DFT results

Hf3FeRh2 (P4/mmm) (+1.2% biaxial strain in the (001) plane) was studied in PBEsol, where its calculated band gap equals 0.00 eV.